Calculated properties

Calculations on a gallium dangling bond back-bonded to three N atoms with an H atom added, near the interface of SiO2 on the polar faces of Al0.25Ga0.75N (within Al0.25Ga0.75N at 0.6 Å from interface 1, formed by SiO2 and the metal-polar (0001) surface of Al0.25Ga0.75N) with DFT-r2SCAN (remark: one site in one model; a lower structure may be missing; a form with H as a separate proton is probably lower; not checked against measurements) yield a H binding energy (positive if bound) relative to interstitial H 4.8 Å into Al0.25Ga0.75N, Fermi level at the Al0.25Ga0.75N VBM of -1.80 eV.